According to DFT (PBEsol), rhombohedral ZnCdS2 [R3m] (in the CdZnSe2 lattice) has an average nearest-neighbour interatomic distance of 2.476 Å and an average nearest-neighbor distance at the 4-coordinate S site of 2.541 Å.
According to DFT-LDA, tetragonal Zr2Zn [I4/mmm] (in the AuZr2 lattice) has an average nearest-neighbour interatomic distance of 2.906 Å and an average nearest-neighbor distance at the 12-coordinate Zn site of 3.019 Å.
According to DFT (PBEsol), tetragonal Sn4PbTe5 [I4/mmm] (uniaxial [100] strain of +3%, laterally clamped) has an average nearest-neighbour interatomic distance of 3.145 Å, a minimum first-shell distance around Sn of 3.127 Å and a longest center-to-vertex distance in the Sn coordination polyhedron of 3.211 Å.
As measured, Ni (Fm-3m) has a = 3.52 Å (cubic, 300 K). At the DFT (PBEsol) level, gamma-Ni shows an average nearest-neighbour interatomic distance of 2.451 Å, a length of lattice vector a of 3.467 Å and an average nearest-neighbor distance at the 12-coordinate Ni site of 2.451 Å.